Simulation summary

When the (010) surface of Si2CGe (Cm) (8.3 Å film) is calculated with hybrid DFT (HSE06), the calculated smallest direct gap is 1.132 eV.
When Ni substituting for Ga (6-fold site) in beta-gallium oxide (12.5% Ni) is calculated with DFT-PBEsol, the net spin moment of the cell is 1 μB and the largest spin moment on one atom is 0.738 μB.
We ran DFT (r2SCAN) on a (101)-oriented surface of In3Sc2Sr (P4/mmm, No. 123) (10.4 Å film) and found that its work function is 3.4 eV.
We ran DFT (r2SCAN) on a neutral N-on-C antisite (next to 4 Nb and 1 Ti) in TiNbCN (P-6m2) (36-atom cell, from the pure elements) and found that its formation energy is -1.3 eV.
We ran SevenNet-0 (machine-learned potential) on neutral antisite Sc on the Sn sublattice (site 2 of 2) in Sn2AgScSe4 (P2/m, No. 10) (32-atom cell, from the pure elements) and found that its formation energy is -3.0 eV.
When neutral antisite Rh on the Ru sublattice (site 11 of 11) in RhRu15 (Amm2, No. 38) (48-atom cell, Ru-rich) is calculated with PET-OMAD-S (machine-learned potential), the formation energy is 0.0 eV.
We ran DFT (r2SCAN) on a (100)-oriented surface of Bi2Mg4N (I4/mmm, No. 139) (8.7 Å film) and found that its calculated band gap is 0.0 eV.
When BaMg8Al4 (I4/mmm) is calculated with hybrid DFT (HSE06), the density of states within about 0.4 eV of the Fermi level is 0.329 states/eV per atom.
When a (110)-oriented surface of disilicon carbide (P2/m, No. 10) (7.7 Å film) is calculated with SCAN+rVV10, the work function is 4.5 eV.
We ran DFT (r2SCAN) on a (110)-oriented surface of Ge2C (I41/amd, No. 141) (14.7 Å film) and found that its surface energy is 1.3 J/m2.
We ran MACE-MPA-0 (machine-learned potential) on TaY6O12 (R-3, No. 148) and found that its shear modulus (Hill average) is 64.82 GPa, its Young's modulus (Hill average) is 168.9 GPa, its elastic constant C11 is 228.7 GPa, its elastic constant C12 is 104.1 GPa, its elastic constant C13 is 93.44 GPa and its elastic constant C33 is 248.1 GPa.
When the (100) surface of SrAg2GaS4 (I-42m) (13.5 Å film) is calculated with HISS (remark: doubtful: the cells may differ in a second way, such as a distortion that only some of them made, so their differences needn't come from the stated change), the density of states within about 0.2 eV of the Fermi level is 0.324 states/eV per atom.
When ordered PbS0.75Se0.25 (Pmmn, No. 59) is calculated with hybrid DFT (HSE06), the calculated band gap is 0.9 eV.
We ran DFT-PBEsol on a (0001)-oriented surface of ZrHf2Sc2 (R-3m, No. 166) (13.0 Å film) and found that its work function is 4.5 eV.
We ran DFT (r2SCAN) on MgTi4InN2 (P-6m2) and found that its lattice constant a is 3.072 Å, its lattice constant c is 14.19 Å, its density is 5.136 g/cm³, its mean distance to the nearest neighbour is 2.317 Å and its shortest distance between two atoms is 2.078 Å.
We ran SOGGA11 on Si substituting for Ge in Ta2Ge (Pnma, No. 62) (1 in 8) (remark: doubtful: it includes the strain energy of another functional's geometry) and found that its substitution energy is -0.3 eV.
When a (010)-oriented surface of NiTaHfSi2 (C2/m, No. 12) (3.8 Å film) is calculated with DFT-PBEsol, the surface energy is 2.5 J/m2.
We ran PET-OMat-S (machine-learned potential) on a (010)-oriented surface of SnGe2SeTe2 (Cm, No. 8) (4.2 Å film) and found that its surface energy is 0.2 J/m2.
When Ga2AlIn2As4Sb (Cm, No. 8) is calculated with DFT (r2SCAN), the formation energy is -0.4 eV/atom.
We ran N12 on a (11-20)-oriented surface of Al2B2P3As (P3m1, No. 156) (8.8 Å film) (remark: doubtful: it includes the strain energy of another functional's geometry) and found that its surface energy is 0.3 J/m2.
When the (010) surface of PbCd3S4 (Cm) (10.5 Å film) is calculated with hybrid DFT (HSE06), the electron affinity is 3.4 eV.
We ran DFT-PBEsol on a (11-20)-oriented surface of ZnAuHf4N2 (P-6m2, No. 187) (8.0 Å film) and found that its density of states within about 0.2 eV of the Fermi level is 0.567 states/eV per atom.
Experimentally, Ga0.6Al0.4As (alloy, F-43m) has a band gap of 1.92 eV (film, 296 K, band-edge photoluminescence peak energy, composition by AES). When ordered Ga0.6Al0.4As (Cm, No. 8) is calculated with DFT (r2SCAN), the calculated widest gap near the Fermi level is 1.532 eV and the calculated gap between filled and empty levels is 1.532 eV.
When Ga substituting for Sn in BiSn4La3 (I4/mcm, No. 140) (1 in 16) is calculated with DFT-PBEsol, the substitution energy is 0.0 eV.